Simulation summary

the fcc Rh(111) / about 10 Å of melt-quenched TaN / fcc Rh(111) junction, the lowest in energy of 3 small samples, listed from the bottom up, close-packed rows parallel, the two leads twinned by PBEsol + Landauer transport (remark: the same calculation in r2SCAN missed its lab check on sharp joins of pure metals; a learned potential made the glass; the film is partly ordered) -> specific resistance 5.19 fΩ m², mean electron reflection probability 91.9 %, Landauer conductance per area 0.1772 ×10¹⁵ S/m²
native copper oxide modeled as Cu2O(100) with 5.6 bridging OH nm⁻², reaction O-H* + MoCp2H2 → O-MoH(C5H5)2* + H2 (MoCp2H2 = bis(cyclopentadienyl)dihydridomolybdenum), simulation cell cross-section 1.43 nm² by HSE06-D3(BJ)//r²SCAN+rVV10 (remark: not checked against measurements) -> reaction energy (from the separated reactants to the separated products) -0.13 eV
monoclinic HfO2 (P21/c), F-H pair (F_i–H_i), charge -1, spin 1/2, about C1 symmetry, nucleus: F with 3 Hf at 2.10 to 2.49 Å and 2 O at 2.25 Å, part of the defect, 3.45 Å from the atom with the most spin by HSE (remark: this charge is never the stable one) -> net spin on the atom (in its Voronoi cell) 0.003 electrons, net p spin on the atom (in its PAW sphere) 0.001 electrons
pristine p(2×2)-reconstructed Si(100) with buckled dimers, O atom (in ClMoO2; bonded to Mo) of the adsorbed product of the step MoO2Cl2 → MoO2Cl* + Cl*, surface coverage 0.85 nm⁻² by r²SCAN+rVV10 (remark: the product may have lower forms) -> bond length O-Mo 1.66 Å, height above the adsorbate-free surface's top heavy atom 3.0 Å
CoCl2 adsorbed on CoSi2(110) exposing both Co and Si atoms by RPBE//rev-vdW-DF2 (remark: the same calculation in rev-vdW-DF2 missed its lab check on binding energies) -> harmonic free energy of adsorption at 10 Pa (200 °C) -0.89 eV, harmonic free energy of adsorption at 10 Pa (300 °C) -0.61 eV, harmonic free energy of adsorption at 10 Pa (400 °C) -0.34 eV
Mo(110) surface with a 1/2 ML (2×1) oxygen overlayer in threefold sites, C atom (in C5O5W; bonded to O and W; one of 5 alike) of reacted W(CO)6 (split into C5O5W (on Mo and O) and CO (on Mo)), surface coverage 0.89 nm⁻² by r²SCAN ΔSCF on r²SCAN+rVV10 geometries (remark: its lab check passed, but had no case like this; other products may be lower) -> core-level C 1s binding energy (from the Fermi level, calibrated to one measured line) 286.13 eV
(001)-oriented polar orthorhombic Hf0.5Zr0.5O2 (space group Pca2_1) between short-circuited oxygen-terminated RuO2(100) electrodes, 8 cation planes thick, ordered alloy, rutile RuO2 strained to fit the film, abrupt single-domain model, polarization counted from cubic fluorite, polarized from bottom to top, with one O vacancy in the outermost layer at the bottom interface, one per 79 Å², neutral cell, planes counted from the interface that the polarization points away from by r²SCAN+rVV10 (remark: not checked against measurements; the film became distorted at an interface) -> density of states at the Fermi level in cation plane 1 0.037 per eV per cation, density of states at the Fermi level in cation plane 2 0.0018 per eV per cation, density of states at the Fermi level in cation plane 3 0.00022 per eV per cation, density of states at the Fermi level in cation plane 4 1.6e-05 per eV per cation, density of states at the Fermi level in cation plane 5 1.4e-05 per eV per cation, density of states at the Fermi level in cation plane 6 0.00016 per eV per cation
a-SiO2 (4.1 OH/nm²), reaction O-H* + Ru(acac)3 → O-Ru(acac)2* + Hacac (Ru(acac)3 = tris(acetylacetonato)ruthenium) at a full inhibitor layer of (dimethylamino)trimethylsilane (bound by SiMe3(NMe2) + H* → SiC3H9* + C2H7N; 2.8 per nm²), simulation cell cross-section 1.45 nm² by optB88-vdW//r²SCAN+rVV10 (remark: not checked against measurements; from a constrained structure, not a true saddle; one patch of a glass that a learned potential made; the slab has a lower form) -> transition-state energy (relative to the separated reactants) 2.60 eV
the gas-phase reaction HfI4 + Si(OH)(NH2)3 → Hf(OSi(NH2)3)I3 + HI, second reactant: a molecular model of a silanol on nitride; surface modeled: silicon nitride by ωB97X-D3(BJ) -> Hf-I distance (reacting bond in the first reactant) 2.64 Å, Hf-I Mayer bond order (reacting bond in the first reactant) 1.26, Hirshfeld charge on the Hf in the first reactant 0.39 e, H-O distance (reacting bond in the second reactant) 0.96 Å, H-O Mayer bond order (reacting bond in the second reactant) 0.94
wurtzite GaN with Be on 12.5% of the cation sites and Ti on 12.5% of the cation sites, stress-free, one quasi-random Ga36Be6Ti6N48 cell, single domain by LDA (remark: the same calculation in r2SCAN+rVV10 missed its lab check) -> piezoelectric constant d33 5.1 pm/V, piezoelectric constant d31 -2.2 pm/V, piezoelectric constant d15 -2.5 pm/V, piezoelectric constant d33,f of a clamped film (along c) 3.62 pm/V
an isolated pair of neutral Kr and Zr atoms, lowest electronic state found, head-on collision, by centre-of-mass energy by scalar-relativistic MP2 (remark: not checked against measurements) -> distance of closest approach (at 1 eV) 2.431 Å, distance of closest approach (at 3 eV) 2.124 Å, distance of closest approach (at 10 eV) 1.796 Å, distance of closest approach (at 30 eV) 1.495 Å, distance of closest approach (at 100 eV) 1.175 Å, distance of closest approach (at 300 eV) 0.894 Å
non-crystalline In–Ga–Zn oxide with [In]:[Ga]:[Zn] = 1:1:4, O atom (bonded to 1 Ga and 3 Zn; 3.53 Å from the defect) at interstitial H (charge -1; as a hydroxyl; nearest metals Zn at 2.3 Å, In at 2.6 Å, Ga at 2.7 Å, In at 2.8 Å and Ga at 2.8 Å) by LAK on r²SCAN geometries (remark: such values missed their lab check; a learned potential made the glass; it may ionize in a larger cell; metals trap two of the electrons, and in HSE06 such forms are almost never as stable as charge +1) -> quadrupole coupling C_Q of ¹⁷O 1.96 MHz